Simulation summary

According to vdW-DF-cx, SbAs3Se6 (space group P-1) has a magnetization M of 0.00 μB per atom.
According to DFT (r2SCAN), the (120) surface of Ca2InSbN4 (space group Pmn21) has a surface energy γ of 0.99 J m⁻².
According to hybrid DFT (HSE06), Ba2La2Cu2Ti2O11 (space group P4/mmm) has a calculated electronic band gap of 2.66 eV.
At the PBEsol with the coupling to phonons level, NaCl-type ZrAs shows a γ of 4.20 mJ/(mol K²).
According to Boltzmann equation in r²SCAN, AgFeV2O7 (space group P-1) (remark: without scattering by spins) has a κL,max/κL,min at 300 K (r2SCAN, BTE) of 1.10, a r2SCAN BTE phonon thermal conductivity κph in the direction of poorest heat conduction at 300 K of 1.59 W m-1 K-1 and an average κL (r2SCAN, 300 K) of 1.68 W m-1 K-1.
According to DFT (r2SCAN), a Sc3IrO(132) slab (space group Cmcm) has a surface energy γ of 1.41 J m⁻².
At the DFT (r2SCAN) level, the (11-23) surface of TaGeH (space group P-6m2) shows a surface energy γ of 1.98 J m⁻².
At the r²SCAN+rVV10 level, YIn2Sn (space group P4/mmm) shows a magnetization M of 0.00 μB per atom.
At the r²SCANh level, Bi4GeSe7 (space group P-3m1) shows a calculated electronic band gap of 1.23 eV.
At the DFT (r2SCAN) level, C16 Zr2Ni (space group I4/mcm) shows a density ρ of 7.29 g/cm3, a signed distance to the hull of all other phases (positive above) of -1 meV/atom, a cohesive energy of 5.65 eV/atom and a D(EF) of 0.95 per eV per atom. As measured, Zr2Ni (I4/mcm) has a density of 7.234 g/cm³ (single crystal, 293 K).
According to DFT (r2SCAN), Ti2Ni3Si (space group P63/mmc) has a net transport spin polarization along the majority-spin direction of -15 %, a lowest intraband plasma frequency over all polarization directions of 2.73 eV, a highest Drude plasma frequency along any direction of 4.11 eV, a ρ0λ of 12.5 10⁻¹⁶ Ω m², a resistivity times electron mean free path along the axis where the product is smallest of 8.9 10⁻¹⁶ Ω m² and a resistivity–mean free path product along the least favorable axis of 15.7 10⁻¹⁶ Ω m².
According to DFT (r2SCAN), an Al23B50(01-1) slab (space group P-1) has a surface energy γ of 1.80 J m⁻².
At the DFT (r2SCAN) level, an Y3U2Ru4(20-1) slab (space group C2/m) shows a surface energy γ of 1.33 J m⁻².
At the Meep, on r²SCAN+rVV10 with the gap of HSE06 level, Rb2Te3 (space group Pnma) shows a WGP extinction ratio at 193 nm of 23.6 dB and a 193 nm transmittance as a wire-grid polarizer of 28 %.
At the hybrid DFT (HSE06) level, Li4GeO4 (space group Cmcm) shows a magnetization M of 0.00 μB per atom.
At the Meep, on r²SCAN level, Y3ScO (space group Pm-3m) shows a WGP extinction ratio at 248 nm of 13.2 dB and a 248 nm transmittance as a wire-grid polarizer of 39 %.
At the r²SCAN+rVV10, an upper bound level, stannite Cu2ZnSiTe4 (space group I-42m) shows an energy gain from the polar distortion of 0.0 meV/atom and a polarization switching barrier of 0.0 meV/atom.
At the r²SCAN+rVV10, with independent particles level, CuNiS2 (space group Cmc21) shows a k_film(365 nm) of 1.41 and a film n at 365 nm of 1.81.
According to r²SCAN+rVV10, Zn2As2O7 (space group C2/c) has a ΔHf of -1.52 eV/atom.
According to Boltzmann equation in r²SCAN, Mg2SnSiN4 (space group I-42m) has a Wigner coherence term as a fraction of the total lattice thermal conductivity at 300 K (r2SCAN, Boltzmann transport) of 0.31 %, a κL,max/κL,min at 300 K (r2SCAN, BTE) of 1.27, a minimum over directions of the r2SCAN lattice thermal conductivity (LTC) at 300 K of 41.9 W m-1 K-1, a mean fractional phonon linewidth at T = 300 K from r²SCAN Boltzmann transport calculations of 0.35 % and a BTE-calculated mean phonon thermal conductivity κph at 300 K using the r²SCAN functional of 49.34 W m-1 K-1.
According to Boltzmann equation in r²SCAN+rVV10, La5AuTe4 (space group I4/m) has a Wigner coherence term as a fraction of the total lattice thermal conductivity at 300 K (r2SCAN, Boltzmann transport) of 1.80 % and a mean fractional phonon linewidth at T = 300 K from r²SCAN Boltzmann transport calculations of 0.66 %.
According to strained cells' stresses (r²SCAN), tetragonal chalcocite (Cu2S) (temperature: 900, bands: hse06, carriers: electrons, doping: 19) has a longitudinal modulus used as AMSET input of 146 GPa.
At the r²SCAN+rVV10 level, trigonal Y2O2S shows a lattice contribution to the thermal conductivity along a at 300 K (Boltzmann transport, r2SCAN functional) of 19.48 W m-1 K-1, a BTE-calculated b-direction phonon thermal conductivity κph at 300 K in r2SCAN of 19.48 W m-1 K-1, a c-axis lattice thermal conductivity at 300 K from the Boltzmann transport equation with r2SCAN of 13.75 W m-1 K-1, a mean free path above which phonons carry half of the heat at 300 K (Boltzmann transport, r²SCAN) of 67.1 nm, a mean κ_lat at 300 K with no phonon–isotope scattering (r2SCAN phonon BTE) of 17.63 W m-1 K-1 and a Γ_4ph/Γ_total of heat-carrying phonons at 300 K (r2SCAN, BTE) of 3.2 %.
At the r²SCAN's bands fitted to HSE06's (with spin-orbit coupling) level, HgBeS2 (space group I-42d) shows a band gap used in the calculation (HSE06 with spin-orbit coupling) of 2.49 eV.